With r²SCAN+rVV10, we obtain for C2/m β-Ga2O3 as a free-standing (001) film of 4 cation layers (indexed on a 12.2 × 3.0 × 5.8 Å cell, bare) (remark: not checked against measurements; it may have no barrier to the lower form; only metastable) an E_rel with respect to the lowest minimum located for this film of 145 meV per cation.

With r²SCAN+rVV10, we obtain for a vacuum-separated ZrO2 (001) slab containing 4 cation planes and constructed from the non-centrosymmetric orthorhombic structure (space group Pca2_1) (polar axis c, 1×2 cell, with 1 × (O²⁻ added on the positive face and O²⁻ taken off on the negative face) per 53 Å² cell) (remark: not checked against measurements; it may have no barrier to the lower form; only metastable) an E_rel with respect to the lowest minimum located for this film of 157 meV per cation.